First-principles data

With DFT (PBEsol), we obtain for Zr3VC4 in Pm-3m ((110)-plane biaxial strain: -1%) a mean density of states in a window of roughly ±0.2 eV centred on E_F of 0.333 states/eV per atom, a ΔE vs. the undeformed cell of 4.163 meV atom⁻¹ and an average of the two in-plane principal stresses (tension taken as positive) of -5.517 GPa.
With DFT-LDA, we obtain for ordered W0.5Mo0.5O3 in P4/mmm (at 2.5 gigapascals) a mean density of states in a window of roughly ±0.2 eV centred on E_F of 0.147 states/eV per atom.
With LAK, we obtain for TaNbZr2Si4 in Pmmm (at 2.5 GPa) a mean density of states in a window of roughly ±0.2 eV centred on E_F of 0.402 states/eV per atom.
With DFT (PBE), we obtain for Cs2NaCoF6 in Fm-3m a mean density of states in a window of roughly ±0.2 eV centred on E_F of 0.757 states/eV per atom, a spin polarisation in the vicinity of the Fermi level of -100 % and a maximum spin magnetic moment on a single atom of 3.008 μ_B.
Calculations on RhAuRuAl in Pmmm (at 9 gigapascals) with DFT (PBEsol) yield a mean density of states in a window of roughly ±0.2 eV centred on E_F of 0.704 states/eV per atom and a Fermi-surface average of v_F of 3.898 10⁵ m/s.
Calculations on MnFe6Ni in P4/mmm with DFT (PBE) yield a mean density of states in a window of roughly ±0.2 eV centred on E_F of 1.156 states/eV per atom, a spin polarisation in the vicinity of the Fermi level of -1.15 % and a maximum spin magnetic moment on a single atom of 2.452 μ_B.
With DFT (PBEsol), we obtain for InCuO in Cmme (at 6 gigapascals) a mean density of states in a window of roughly ±0.2 eV centred on E_F of 0.139 states/eV per atom.
With PBE+D3(BJ), we obtain for Hg2AsCl in P3m1 a mean density of states in a window of roughly ±0.2 eV centred on E_F of 0.178 states/eV per atom, a C11 of 53.79 GPa, a C12 of 42.95 GPa, a C13 of 14.49 GPa, a C33 of 38.55 GPa and a C44 of -0.51 GPa.
Calculations on Ge2SiC in Cm with r²SCAN+rVV10 (remark: doubtful: the k-mesh, or the interpolation on it, may be too coarse) yield a mean density of states in a window of roughly ±0.2 eV centred on E_F of 0.334 states/eV per atom.
With DFT-LDA, we obtain for A15 trivanadium silicide (remark: doubtful) a mean density of states in a window of roughly ±0.2 eV centred on E_F of 1.531 states/eV per atom.
With DFT (PBE), we obtain for Si2CGe in P3m1 (at 8 gigapascals) a mean density of states in a window of roughly ±0.2 eV centred on E_F of 0.324 states/eV per atom.
Calculations on Zr2TiPtSi4 in Pm (-1% biaxial strain in the (001) plane) with DFT (PBE) yield a mean density of states in a window of roughly ±0.2 eV centred on E_F of 0.497 states/eV per atom, a ΔE vs. the undeformed cell of 2.066 meV atom⁻¹ and an average of the two in-plane principal stresses (tension taken as positive) of -1.950 GPa.
With DFT (PBE), we obtain for NbTaN2 in P-3m1 a mean density of states in a window of roughly ±0.2 eV centred on E_F of 0.270 states/eV per atom, a Fermi-surface average of v_F of 4.418 10⁵ m/s, an isotropic shear modulus μ (Hill approximation) of 193.5 GPa, a Young's modulus (Voigt–Reuss–Hill average) of 481.8 GPa, a C11 of 494.3 GPa and a C12 of 255.2 GPa.
Calculations on HfCo3P2 in P6/mmm with r2SCAN meta-GGA yield a mean density of states in a window of roughly ±0.2 eV centred on E_F of 0.653 states/eV per atom, a spin polarisation in the vicinity of the Fermi level of 50.98 % and a maximum spin magnetic moment on a single atom of 0.434 μ_B.
With r2SCAN meta-GGA, we obtain for CsCl-type AuCd (+1% biaxial (110) strain at constant perpendicular cell length) a mean density of states in a window of roughly ±0.2 eV centred on E_F of 0.239 states/eV per atom, a Fermi-surface average of v_F of 15.73 10⁵ m/s, a ΔE vs. the undeformed cell of 2.271 meV atom⁻¹ and an average of the two in-plane principal stresses (tension taken as positive) of 2.233 GPa.
Calculations on lanthanum nickel dicarbide in Amm2 with DFT (PBEsol) yield a mean density of states in a window of roughly ±0.2 eV centred on E_F of 0.516 states/eV per atom, a Fermi-surface average of v_F of 2.917 10⁵ m/s, a free-carrier plasma energy averaged over all directions of 3.184 eV and a (ρλ)_avg over directions of 15.55 10⁻¹⁶ Ω m².
Calculations on ordered Ta0.5Nb0.5C in R-3m (-1.5% biaxial (0001) strain at constant perpendicular cell length) with DFT-LDA yield a mean density of states in a window of roughly ±0.2 eV centred on E_F of 0.322 states/eV per atom, a Fermi-surface average of v_F of 7.878 10⁵ m/s and an average of the two in-plane principal stresses (tension taken as positive) of -13.01 GPa.
With DFT (PBE), we obtain for CuZn in R-3m a mean density of states in a window of roughly ±0.2 eV centred on E_F of 0.272 states/eV per atom.
With DFT-LDA, we obtain for TiMoS3Se in P3m1 (in the unit cell of WMoS3Se) a mean density of states in a window of roughly ±0.2 eV centred on E_F of 0.230 states/eV per atom.
Calculations on Ag2Cu3InSn2 in Pm ([010] axis strained uniaxially by +2%) with DFT (PBEsol) yield a mean density of states in a window of roughly ±0.2 eV centred on E_F of 0.316 states/eV per atom.
With r2SCAN meta-GGA, we obtain for ZrTi3NbN5 in I4mm ((001)-plane biaxial strain: -1.5%) a mean density of states in a window of roughly ±0.2 eV centred on E_F of 0.346 states/eV per atom, a ΔE vs. the undeformed cell of 9.609 meV atom⁻¹ and an average of the two in-plane principal stresses (tension taken as positive) of -10.66 GPa.
Calculations on TaWC2 in Pmm2 (+2% biaxial (001) strain at constant perpendicular cell length) with DFT (PBE) yield a mean density of states in a window of roughly ±0.2 eV centred on E_F of 0.655 states/eV per atom, a Fermi-surface average of v_F of 3.517 10⁵ m/s, a ΔE vs. the undeformed cell of 22.05 meV atom⁻¹ and an average of the two in-plane principal stresses (tension taken as positive) of 15.36 GPa.
With DFT-LDA, we obtain for WSe3 in P4/nmm (remark: doubtful: it relaxed to a cell whose proportions differ from the given one's by over 8%) a mean density of states in a window of roughly ±0.2 eV centred on E_F of 0.332 states/eV per atom.
With DFT (PBEsol), we obtain for TaWCSi in R3m (in the unit cell of TaNbCSi) a mean density of states in a window of roughly ±0.2 eV centred on E_F of 0.735 states/eV per atom and a Fermi-surface average of v_F of 4.065 10⁵ m/s.